Simulation summary

InGaZnO4 (amorphous, low density, 5.24 g/cm³), O atom (bonded to 2 Ga and 1 Zn; 2.97 Å from the defect) at an O vacancy (charge +2; the missing O was bonded to 2 Ga and 2 Zn; nearest metals Zn at 1.8 Å, Zn at 2.5 Å, Ga at 2.5 Å, Ga at 2.6 Å and Zn at 3.5 Å) / r²SCAN (remark: not checked against measurements; a learned potential made the glass; includes a lasting rearrangement of the glass; without the cell's charged background, about 0.2 eV higher per unit of positive charge; with the core hole its sign may differ) / initial-state O 1s binding-energy shift (relative to its element's mean in the defect-free film) 0.19 eV / initial-state O 1s binding-energy shift (relative to the same atom without the defect) -0.20 eV